First-principles data

α-cristobalite SiO2(101) at a single-silanol coverage of 4.9 groups/nm², etch step (*O)3Ti(OH) + HF(g) → (*O)3TiF + H2O(g) (HF replacing OH; Ti in place of the reacting Si atom), 1.63 nm² cell | HSE06-D3(BJ)//r²SCAN+rVV10 with a CCSD(T) cluster correction (remark: r2SCAN+rVV10 missed its lab check on barriers; a higher saddle may lie on the way; the saddle covers only a later part of the step) | barrier height above the first point on the reaction path 0.13 eV | transition state energy E_TS referenced to the free reactants -0.86 eV | overall E_a (max. rise from any state to a later one, incl. desorption) 0.69 eV
Ba:HfO2 in the non-polar Pbcn phase, with Ba on 3.12% of cation sites and compensating V_O on 1.56% of O sites, clamped to the polar phase's (001) plane at +1% biaxial strain, in its own lowest orientation, one quasi-random Hf31BaO63 cell | r²SCAN+rVV10 (remark: not checked against measurements) | shortest pseudocubic lattice parameter 5.069 angstrom | intermediate pseudocubic lattice constant 5.305 angstrom | maximum pseudocubic lattice parameter 5.562 angstrom
acetylacetonate transfer from adsorbed Al(acac) to the Ru(0001) surface to leave a bare Al adatom, acac: acetylacetonate | harmonic transition-state theory on rev-vdW-DF2 (remark: this method missed its lab check on barriers; DFT didn't follow the whole path) | log₁₀ of the forward rate constant k_f (s⁻¹) at 200 °C 0.4 | log₁₀ of the forward rate constant k_f (s⁻¹) at 300 °C 2.7 | log₁₀ of the forward rate constant k_f (s⁻¹) at 400 °C 4.2 | 300 °C reverse rate constant per site at unit coverages, log10(k/s⁻¹) 10.0
adsorbed CH2OH on Si–Ti-terminated C54-TiSi2(131) (lattice constants ordered a < b < c) | optB88-vdW//rev-vdW-DF2 (remark: the same calculation in rev-vdW-DF2 missed its lab check) | ΔE_form with CH4, H2O and H2 gases as the energy reference 0.39 eV